formula, symmetry, case, functional, remark, result
4H-carborundum, -, "vanadium on the silicon site next to phosphorus on the carbon site, 4H polytype, charge 0, spin 1, on the quasi-cubic site of C and the quasi-cubic site of Si, about C3v symmetry, nucleus: C with 3 Si at 1.84 Å and 1 V at 1.99 Å, 1.99 Å from the atom with the most spin, mean of 3 alike", r²SCAN on HSE06 geometries, in a test radical the isotropic part was over 25% off the all-electron value, "isotropic ¹³C hyperfine coupling constant -8.44 MHz; dipolar part of the ¹³C hyperfine interaction, (A∥ − A_iso)/2 1.64 MHz"
C, Fd-3m, "As on C's site next to N on C's site, charge +1, spin 1/2, about Cs symmetry, nucleus: C with 4 C at 1.53 to 1.55 Å, 2.33 Å from the atom with the most spin, mean of 2 alike", DD-PBE0 on HSE06 geometries, -, "isotropic ¹³C hyperfine coupling constant 39.2 MHz; dipolar part of the ¹³C hyperfine interaction, (A∥ − A_iso)/2 3.75 MHz; ∫(ρ↑ − ρ↓) dV over the atom's Voronoi cell 0.034 electrons"